Computed values

Calculations on alpha-quartz SiO2 [P3221] with MACE-MPA-0 (machine-learned potential) yield an energy difference ΔE relative to the anatase polymorph of -256.6 meV atom⁻¹.